Computed values

CaSc5Al3 (P63/mcm) | r²SCAN | plasma frequency 2.16 eV | root-mean-square Fermi velocity 2.35 ×10⁵ m/s | ρλ 28.1 ×10⁻¹⁶ Ω m² | lowest free-carrier plasma energy 1.71 eV | largest intraband plasma frequency 2.86 eV | ρλ along the most favorable axis 15.4 ×10⁻¹⁶ Ω m²
LiCaUF₈ (I4̄) | r2SCAN+U | elastic constant C11 73.4 GPa | elastic constant C12 31.1 GPa | elastic constant C13 32.2 GPa | elastic constant C33 93.9 GPa | elastic constant C44 17.5 GPa | elastic constant C66 6.3 GPa